Simulation summary

According to ωB97X-D3(BJ), the transition state for the gas-phase silylation reaction NbCl5 + Si2Cl6 → Nb(SiCl3)Cl4 + SiCl4 (singlet PES) has a breaking Nb–Cl bond length of 2.70 Å, a Mayer bond index of the breaking Nb···Cl bond of 0.45, a Si–Si distance of the bond being broken of 2.67 Å, a Mayer bond order of the breaking Si-Si bond of 0.56, a d(Nb–Si) of the forming bond of 3.27 Å and a Nb–Si Mayer bond order (forming bond) of 0.20.
At the ωB97X-D3(BJ) level, the gas-phase ligand-exchange reaction NbCl5 + In(CH3)3 → Nb(CH3)Cl4 + In(CH3)2Cl shows a Nb–Cl interatomic distance for the bond that reacts in the first reactant of 2.30 Å, a Nb-Cl Mayer BO (reacting bond, reactant 1) of 1.13, a Hirshfeld charge of Nb in the first reactant of 0.74 e, an In–C bond length (reacting bond, second reactant) of 2.15 Å, a MBO(In–C) for the reacting bond in the second reactant of 1.03 and a net atomic charge of In in the second reactant from Hirshfeld analysis of 0.60 e.